According to PET-OMAD-S (machine-learned potential), N2SiTi (space group R-3m) (pressurized to 15 GPa) has an atomic volume of 8.0 Å³/atom.
According to DFT (r2SCAN), NbO8Sc2Ta (space group P1) has a hole conductivity effective mass (directional harmonic mean) of 2.538 m_0 and a configurational energy relative to the ordered P2 structure containing 75% unlike pairs of 37.91 meV/atom.
At the DFT (LDA) level, CdHgS3Zn (space group Imm2) shows an atomic volume of 22.4 Å³/atom.
According to optB88-vdW, LaNaPt10 (space group P6/mmm) (remark: doubtful: it includes the strain energy of another functional's geometry) has a ΔHf of -0.44 eV atom⁻¹.
According to PBE+D3(BJ), Al2B2N3Sb (space group P3m1) has an atomic volume of 11.0 Å³/atom.
At the DFT (LDA) level, ordered Hf0.5Zr0.5O2 (space group Pc) shows a ΔHf of -3.91 eV atom⁻¹.
At the DFT (PBEsol) level, HfN4Nb3 (space group Pmm2) (+1.5% (010) biaxial strain) shows a density of states N(E) averaged over approximately EF ± 0.2 eV of 0.348 states/eV per atom, a strain energy of 9.732 meV/atom and a direction-averaged in-plane stress σip (positive for tension) of 9.875 GPa.
According to DFT (LDA), AlIn2Sb3 (space group P3m1) (ε_[11-20] = -1%, uniaxial) has a strain energy of 0.814 meV/atom and a uniaxial stress (tension positive) of -0.695 GPa.
At the optB88-vdW level, CN2Ta3 (space group C2/m) (ε_[100] = +0.5%, uniaxial) shows a density of states N(E) averaged over approximately EF ± 0.4 eV of 0.360 states/eV per atom.
At the LDA (VWN) level, cubic BiLi3 (space group Fm-3m) (uniaxial ε_[111] = -2.25%, ε⊥ = 0) shows a conduction-band effective mass of 0.36 m_0.
At the DFT (PBE) level, Co2Fe2N (space group P4/mmm) (-1.6% (001) biaxial strain) shows a lattice constant a of 3.726 angstrom, a c-axis length of 3.723 angstrom, a D_calc of 7.825 g cm⁻³, an average nearest-neighbor distance ⟨dNN⟩ of 2.017 angstrom, a shortest bond length from N to its first coordination sphere of 1.862 angstrom and a maximum first-shell N–neighbour separation r_max of 1.863 angstrom.
According to PBE+D3(BJ), HfSSe3Sn (space group P3m1) (remark: doubtful: the gap is so narrow that the bands may be inverted) has a conduction-band effective mass of 0.37 m_0.